Calculated properties

| Formula | System | Functional | Remark | Result |
|---|---|---|---|---|
| amorphous 2:3:1 indium-gallium-zinc oxide | O atom (bonded to 3 In; 3.29 Å from the defect) at an O vacancy holding two H (charge 0; as two H on metals; the missing O was bonded to 2 In and 1 Ga; nearest metals Ga at 1.8 Å, In at 2.1 Å, In at 2.5 Å, Ga at 3.0 Å and Zn at 3.0 Å) | r²SCAN | such values missed their lab check; a learned potential made the glass | electric quadrupole coupling constant C_Q of the O-17 nucleus 5.89 MHz; EFG tensor asymmetry 0.16 |
| indium gallium oxide (amorphous, 1 In per 2 Ga) | O atom (neighbours Ga at 1.95 Å (which has 5 O), Ga at 1.99 Å (5 O), In at 2.15 Å (5 O), In at 2.49 Å (5 O); 2.69 Å from the defect) at an O vacancy holding one H (charge +1; as H on metal; the missing O was bonded to 3 In and 1 Ga; nearest metals Ga at 1.9 Å, In at 2.1 Å, In at 2.3 Å, In at 2.7 Å and In at 3.6 Å) | HSE06 on r2SCAN geometries | such values missed their lab check; a learned potential made the glass; the sign means little, as η is near 1 | electric quadrupole coupling constant C_Q of the O-17 nucleus -2.37 MHz; EFG tensor asymmetry 0.99 |
| amorphous Ga-Zn oxide (Ga:Zn = 1:1) | O atom (bonded to 1 Ga and 3 Zn; 2.67 Å from the defect) at an O vacancy with one H 2.2 Å away (charge -1; as H on metal; the missing O was bonded to 2 Ga and 2 Zn; the metals nearest to the vacant site are Ga at 1.4 Å, Ga at 1.6 Å, Zn at 2.1 Å, Zn at 2.6 Å and Zn at 2.7 Å) | HSE06 on r2SCAN geometries | such values missed their lab check; a learned potential made the glass; metals trap two of the electrons | electric quadrupole coupling constant C_Q of the O-17 nucleus 2.69 MHz |
| amorphous In-Ga-Zn oxide (In:Ga:Zn = 1:4:1) | O atom (bonded to 1 In, 1 Ga and 2 Zn; 2.72 Å from the defect) at an O vacancy with one H 2.5 Å away (charge +1; as H on metal; the missing O was bonded to 3 Ga; the metals nearest to the vacant site are Ga at 1.8 Å, Ga at 2.2 Å, Ga at 2.3 Å, Zn at 2.8 Å and Ga at 3.1 Å) | LAK on r2SCAN geometries | such values missed their lab check; a learned potential made the glass | electric quadrupole coupling constant C_Q of the O-17 nucleus -2.83 MHz |
| amorphous In-Ga oxide (In:Ga = 1:5) | O atom (bonded to 1 In and 2 Ga; 3.13 Å from the defect) at interstitial H (charge +1; as a hydroxyl; nearest metals Ga at 2.4 Å, Ga at 2.5 Å, Ga at 2.6 Å, Ga at 2.8 Å and Ga at 3.1 Å) | r²SCAN | such values missed their lab check; a learned potential made the glass; includes a lasting rearrangement of the glass | electric quadrupole coupling constant C_Q of the O-17 nucleus 6.55 MHz; EFG tensor asymmetry 0.28 |
| indium zinc oxide (amorphous, 2 In per 1 Zn) | O atom (bonded to 4 In; 3.92 Å from the defect) at an O vacancy holding one H (charge -1; as H on metal; the missing O was bonded to 2 In and 1 Zn; nearest metals In at 1.4 Å, In at 2.0 Å, Zn at 3.1 Å, Zn at 3.2 Å and In at 3.7 Å) | LAK on r2SCAN geometries | such values missed their lab check; a learned potential made the glass; metals trap two of the electrons, and in HSE06 such forms are almost never as stable as charge +1; includes a lasting rearrangement of the glass | electric quadrupole coupling constant C_Q of the O-17 nucleus 1.38 MHz |
| amorphous In-Ga-Zn oxide (In:Ga:Zn = 3:2:1) | O atom (of a hydroxyl; neighbours Ga at 1.92 Å (which has 5 O), In at 2.21 Å (6 O); H at 0.968 Å; 0.97 Å from the defect) at interstitial H (charge -1; as a hydroxyl; nearest metals Ga at 2.4 Å, In at 2.8 Å, Zn at 2.9 Å, Zn at 3.0 Å and Ga at 3.6 Å) | r²SCAN | such values missed their lab check; a learned potential made the glass; it may ionize in a larger cell; metals trap two of the electrons, and in HSE06 such forms are almost never as stable as charge +1; includes a lasting rearrangement of the glass; the sign means little, as η is near 1 | electric quadrupole coupling constant C_Q of the O-17 nucleus 6.96 MHz; EFG tensor asymmetry 0.88 |